Computed values

Sc3In2Se6 (C2/m) by HSE06 hybrid DFT (remark: doubtful: it includes the strain energy of another functional's geometry) -> energy of formation -1.43 eV per atom
Ta4Se7S (Cm) by HSE06+D3(BJ) -> energy of formation -0.94 eV per atom
CrSi (P4/nmm) by SCAN+rVV10 (remark: doubtful: it includes the strain energy of another functional's geometry) -> energy of formation -0.15 eV per atom [measured: CrSi (P213): formation enthalpy = -60.4 kJ/mol (298 K)]
TaW (P1̄, No. 2) by r2SCAN meta-GGA -> energy of formation -0.07 eV per atom
HfAgGe2 (P4/nmm) by rev-vdW-DF2 (remark: doubtful: it includes the strain energy of another functional's geometry) -> energy of formation -0.33 eV per atom
MnNiZn4Cd2 (P4/mmm) by PET-OMat-S (machine-learned potential) -> energy of formation 0.04 eV per atom
AgInBi (Immm, No. 71) by DFT (PBEsol) -> energy of formation 0.02 eV per atom
MnPt2Cu6 (C2/m) by DFT (PBEsol) (remark: not the ground state) -> energy of formation -0.11 eV per atom